{"compound": "CH3 adsorbed on Si-terminated NiSi2(111) precovered with 5.2 CH2CHCH2 per nm²", "system": "1.15 nm² cell", "method": "rev-vdW-DF2", "remark": "the surface itself rearranges; the layer has a lower arrangement that the search missed; the search may have missed a lower arrangement of the layer", "shortest bond from adsorbate C to surface Si [Å]": 1.90, "C-H bond length within the adsorbate [Å]": 1.10}
{"compound": "surface reaction SiH3CH3* → SiH2CH3* + H* on silicon-terminated tetragonal MoSi2(112) precovered with 6.5 CH3/nm²", "system": "surface cell area 1.24 nm²", "method": "harmonic transition-state theory on rev-vdW-DF2", "remark": "this method missed its lab check on clean surfaces' barriers; the layer has a lower arrangement that the search missed; the barrier may be far too high, as the path may not begin at the reactant's lowest pose; the surface itself rearranges; counts from the reactant's rearranged layer; the top may be too high, as its layer is in a higher form than the reactant's; may include a further rebuilding of the surface; the barrier may be far too high, as the top wasn't joined to the reactant; no saddle, as the path falls straight to the products", "log10 of the reaction probability per collision from the gas (300 °C, if the layer doesn't block it)": -8.4}
{"compound": "monoclinic HfO2", "space_group": "P2_1/c", "system": "Y substituting for Hf neighboring C substituting for O, charge +2, spin 1/2, on the O site with 3 Hf at a mean 2.08 Å, about C1 symmetry, nucleus: Hf with 6 O at 2.03 to 2.28 Å and 1 C at 2.52 Å, 2.52 Å from the atom with the most spin", "method": "DFT-HSE06", "net spin on the atom (in its Voronoi cell) [electrons]": 0.051, "net s spin on the atom (in its PAW sphere) [electrons]": 0.002, "net p spin on the atom (in its PAW sphere) [electrons]": 0.004, "net d spin on the atom (in its PAW sphere) [electrons]": 0.037}
{"compound": "ligand redistribution Ta(CH3O)5(g) + Si2H6(g) → TaH(CH3O)4(g) + CH3OSiH2SiH3(g)", "method": "PBE0-D3(BJ)//ωB97X-D3(BJ)", "remark": "not checked against measurements; the saddle lies below the separated products", "activation enthalpy at 298 K (from separated reactants, singlet path) [kJ/mol]": 21.1}
{"compound": "rock-salt GaN co-doped with 25 at.% Zn and 25 at.% Sn (cation basis)", "system": "fully relaxed, single Ga24Zn12Sn12N48 SQS", "method": "DFT (LDA)", "remark": "not checked against measurements", "lattice constant a [Å]": 4.364}
{"compound": "Al occupying an interfacial Si site in the coherent C54 TiSi2(001)/O-terminated α-quartz SiO2(0001) heterostructure", "system": "one solute per 0.59 nm² of interface, 1:1 surface-cell match, rotation angle 0.1°, SiO2 under -2.9% and -3.4% in-plane strain, a shortest, c longest", "method": "DFT-r2SCAN", "remark": "this method missed its lab check; an idealized interface, with no sites tried inside the SiO2; the host has moments that may be an artifact; the conductor would break within itself first; the fracture surfaces are metastable; the bare oxygen-rich face may have a lower form", "Rice-Wang change in the work of separation per solute atom (negative if embrittling) (solute on the TiSi2 fracture surface) [eV]": 1.20, "change in the work of separation per area (solute on the TiSi2 fracture surface) [J/m²]": 0.33}
{"compound": "Ti diffusion along the Σ3(112)[1-10] symmetric tilt GB in bcc Mo", "method": "RPBE", "remark": "the same calculation in r2SCAN missed its lab check", "energy of the substitutional Ti above the most stable state of Ti there [eV]": 0.00, "energy of the pair of substitutional Ti and a vacancy on Mo sites above the most stable state of Ti there [eV]": 2.47}
{"compound": "rutile GeO2 (P42/mnm) doped with Cl on 2.08% of the O sites (1.5×10²¹ cm⁻³)", "system": "periodic dopants in charge state q = 0, undoped lattice parameters from r2SCAN, w/o SOC", "method": "DFT-r2SCAN", "remark": "the same calculation in HSE06 missed its lab check", "calculated change in the band gap (undoped host with as many electrons in jellium) [eV]": 0.002, "rise of the absorption edge (undoped host with as many electrons in jellium) [eV]": 1.526, "optical effective mass (undoped host with as many electrons in jellium) [m_e]": 0.491, "unscreened plasma energy (undoped host with as many electrons in jellium) [eV]": 2.05}
{"compound": "aqueous oxidation of the Ge-Ge bond of Ge(OH)2-Ge on an edge of a ten-atom cage cut from germanium and capped with H, as on a (100) face (a cluster model of germanium) by H2O2", "system": "3 additional explicit water molecules, 1 M etchant, single-step oxidation", "method": "ωB97M-V/C-PCM//B3LYP-D4", "remark": "this method missed its lab check; the change with temperature is unreliable; ωB97M-V's barriers for Ge and SiGe are far above those from measured etch rates", "log10 of the Eyring rate per bond in s⁻¹ (80 °C, 1 mol/L of etchant)": -7.8}
{"compound": "OH-terminated α-cristobalite SiO2(101), 4.9 single SiOH/nm²", "system": "reaction O-H* + Mn(MeCp)(CO)3 → O-Mn(CO)3* + MeCpH (first ligand exchange), 1.63 nm² surface cell", "method": "rev-vdW-DF2//r²SCAN+rVV10", "remark": "not checked against measurements", "adsorption energy before reaction (negative if bound) [eV]": -0.70, "reaction energy (from the separated reactants to the separated products) [eV]": 1.78, "reaction energy (from the separated reactants to the adsorbed products, before desorption) [eV]": 1.00, "desorption energy of the gaseous product [eV]": 0.78}
{"compound": "the aqueous oxidation of the Ge-Si bond of Ge(SiH3)(OH)2-SiH3 (a cluster model of SiGe) by H2O2 with H3O⁺", "system": "3 further explicit waters, etchant at 1 mol/L, its parts already together, multistep oxidation", "method": "ωB97M-V/C-PCM//B3LYP-D4", "remark": "this method missed its lab check", "Gibbs energy of the third transition state relative to the separated reactants (2 Ge-O bonds form, O-O breaks and 2 H transfers, 25 °C) [kJ/mol]": 38.6}
{"compound": "F⁻ attack, with NH4⁺, on the Si-Si bond of SiH(OH)-Si in water, at an edge site of a ten-atom Si cluster capped with H that models a Si(100) surface", "system": "associative mechanism, 3 additional explicit waters, preformed etchant complex at 1 mol/L", "method": "ωB97M-V/C-PCM//B3LYP-D4", "remark": "this method missed its lab check", "Gibbs energy of the product complex relative to the separated reactants (25 °C) [kJ/mol]": -48.0}
{"compound": "indium zinc oxide (amorphous, 2 In per 1 Zn)", "system": "O atom (bonded to 2 In and 2 Zn; 3.09 Å from the defect) at interstitial H (charge -1; as H on metal; nearest metals In at 2.0 Å, In at 2.1 Å, In at 2.8 Å, In at 3.0 Å and Zn at 3.0 Å)", "method": "HSE06 on r²SCAN geometries", "remark": "such values missed their lab check; a learned potential made the glass; usually not the lowest form at this charge; includes a lasting rearrangement of the glass", "quadrupole coupling C_Q of ¹⁷O [MHz]": 2.34}
{"compound": "amorphous In-Ga-Zn oxide (In:Ga:Zn = 3:1:1)", "system": "Ga atom (with a share of the trapped electrons; neighbours O at 1.82, 1.87 and 1.94 Å; nearest metal In at 2.59 Å; 2.11 Å from the defect) at an O vacancy holding one H (charge -1; as H on metal; the missing O was bonded to 2 In, 1 Ga and 1 Zn; nearest metals Zn at 2.0 Å, Ga at 2.1 Å, In at 2.3 Å, In at 2.5 Å and In at 3.2 Å)", "method": "LAK on r²SCAN geometries", "remark": "such values missed their lab check; a learned potential made the glass; it may ionize in a larger cell; metals trap two of the electrons, and in HSE06 such forms are almost never as stable as charge +1", "quadrupole coupling C_Q of ⁷¹Ga [MHz]": 27.2, "field-gradient asymmetry η": 0.18}
{"compound": "the aqueous cleavage of the Si-O bond of Si(OH)3-OSn(OH)3 (a cluster model of a silicate of Sn) by HF", "system": "3 further explicit waters, etchant at 1 mol/L, associative path", "method": "ωB97M-V/SMD//B3LYP-D4", "remark": "this method missed its lab check; the metal has fewer neighbors than in many solids, so may react far more easily than its film; the metal may hold too few waters; forms with a further bridge, which can be much lower, were left out", "gas-phase electronic part of the Gibbs energy barrier at 25 °C [kJ/mol]": -14.3, "zero-point part of the Gibbs energy barrier at 25 °C [kJ/mol]": -3.5, "thermal enthalpy part of the Gibbs energy barrier at 25 °C [kJ/mol]": -5.3, "entropic (-TΔS) part of the Gibbs energy barrier at 25 °C [kJ/mol]": 11.5}
{"compound": "an Al vacancy near the interface of Al2O3 on Al0.25Ga0.75N(0001)", "system": "0.8 Å into the Al0.25Ga0.75N from interface 1, the Ga face, (0001), of Al0.25Ga0.75N against Al2O3, at a site bonded to 3 N + 1 O", "method": "DFT-HSE06", "remark": "one site in one model; a metastable level; a broken-symmetry spin state; this method missed its lab check", "transition level above valence band of Al0.25Ga0.75N (0/-1) [eV]": 1.14, "transition level below conduction band of Al0.25Ga0.75N (0/-1) [eV]": 2.57, "transition level above valence band of amorphous Al2O3 (0/-1) [eV]": 1.37, "transition level below conduction band of amorphous Al2O3 (0/-1) [eV]": 4.07}
{"compound": "short-circuited CoSi2(001)/Hf0.5Zr0.5O2(001)/CoSi2(001) capacitor with a ferroelectric Pca2_1 film and Si-terminated electrodes", "system": "8 cation planes thick, ordered alloy, fluorite-type CoSi2 strained to fit the film, abrupt single-domain model, polarization counted from cubic fluorite, with 1/2 O removed and 1/2 F added for each outermost cation at its top interface", "method": "TASK on r²SCAN+rVV10 geometries", "remark": "not checked against measurements; the electrode is strained by up to 5.1%; such voltages were far off in lab checks, mostly with the wrong sign", "built-in voltage (top electron barrier minus bottom, at zero displacement field) [V]": -0.03}
{"compound": "NbAl3", "space_group": "I4/mmm", "system": "D022 structure, under a constant hydrostatic tension of 2 GPa", "method": "DFT-PBEsol", "lattice constant a [Å]": 3.844, "lattice constant c [Å]": 8.618}
{"compound": "rutile (TiO2)", "system": "Cr substituting for Ti, spin state with total moment 1 μB for defect charge +1 and 2 μB for defect charge 0", "method": "HISS", "remark": "depends on the cell's size; such values missed their lab check", "vertical emission energy if radiative (electron capture at charge +1) [eV]": 2.15}
{"compound": "Li atom dissolved interstitially in amorphous Ni50Zr50", "system": "initially placed in the largest voids and relaxed, averaged over sites", "method": "PBEsol on r²SCAN geometries", "remark": "not checked against measurements; a learned potential made the glass", "solution energy (against bulk Li) [eV]": 0.74}
{"compound": "ligand redistribution BCl(CH2CH3)2(g) + Zn(C2H5)2(g) → B(CH2CH3)3(g) + Zn(C2H5)Cl(g)", "method": "ωB97M-V//ωB97X-D3(BJ)", "remark": "not checked against measurements", "reaction enthalpy at 298 K [kJ/mol]": -73.7, "Gibbs energy of reaction at 100 °C and 1 bar [kJ/mol]": -66.1, "Gibbs energy of reaction at 200 °C and 1 bar [kJ/mol]": -64.2, "Gibbs energy of reaction at 300 °C and 1 bar [kJ/mol]": -62.2, "Gibbs energy of reaction at 400 °C and 1 bar [kJ/mol]": -60.2}
{"compound": "the reaction TiCpCl3* → TiCpCl2* + Cl* on Si-terminated C54-TiSi2(111) precovered with 13.9 H per nm²", "system": "1.36 nm² cell", "method": "rev-vdW-DF2", "remark": "this method missed its lab check on clean surfaces' barriers; the surface itself rearranges; may include a further rebuilding of the surface; it binds differently on the clean surface", "energy of the transition state less that on the clean surface, both relative to the gas [eV]": 0.47}
{"compound": "Nb2N", "space_group": "P-31m", "system": "Sb substituting for Nb, chemical potentials bounded by the elemental phases or spontaneous vacancy formation, competing compounds not considered", "method": "PBEsol on r²SCAN geometries", "remark": "not checked against measurements", "solution energy (Nb-rich, Sb from bulk Sb) [eV]": 3.69, "solution energy (N-rich, Sb from bulk Sb) [eV]": 2.09}
{"compound": "Si", "system": "substitutional Pt neighboring substitutional Ge, spin state with total moment 0 μB for defect charge 0 and 1 μB for defect charge -1", "method": "HISS", "remark": "the spin is unsure; the pair isn't bound at some charges; the carrier changes its orbital on the way; from an extrapolated curve; such barriers missed their lab check, and real ones can be far lower", "classical capture barrier from the configuration-coordinate curves (electron capture at charge 0) [eV]": 0.07}